Simulation summary

Pd₂InSb (P6̄m2), on the lattice of InCu2Sb by DFT (PBEsol) => mean distance to the nearest neighbour 2.584 Å, mean distance from the Pd site to its 8 nearest neighbours 2.636 Å